Calculated properties

Q: What does hybrid DFT (HSE06) give for GeVO4 (Cmcm)?
A: The computed minimum direct band gap is 3.39 eV, the calculated density is 4.58 g/cc and the decomposition energy ΔEd (compound minus competing phases) is 86 meV per atom.

Q: What does DFT (r2SCAN) give for cubic ordered Mg0.75Hg0.25Se (P-43m)?
A: The high-frequency dielectric constant ε∞ (r2SCAN) is 5.33.

Task: estimate the a search for hops corrected in HSE06 (with a learned potential, which alone relaxed some or all structures) result for orthorhombic La2UO6 (P212121) (remark: here with no correction for the supercell's size).
Answer: O vacancy migration barrier for 3D diffusion (HSE06) 1.08 eV

Task: estimate the DFT (r2SCAN) result for the (1 1 -2) facet of monoclinic Ca2MgMoO6 (P21/c).
Answer: surface formation energy 1.22 J/m^2

Q: What does hybrid DFT (HSE06) give for trigonal WONH (P3m1)?
A: The computed minimum direct band gap is 3.32 eV.

Q: What does HSEsol give for orthorhombic K2CdH4 (Pnma)?
A: The ΔEf is -0.21 eV per atom.

Task: estimate the DFT (r2SCAN) result for Ba2HfTaO6 (P63/mmc).
Answer: calculated density 8.35 g/cc, decomposition energy ΔEd (compound minus competing phases) 48 meV per atom and energy of cohesion 6.91 eV per atom

Q: What does r2SCAN+rVV10 give for trigonal LiSrCdAsS (P-3m1)?
A: The ΔEf is -1.31 eV per atom.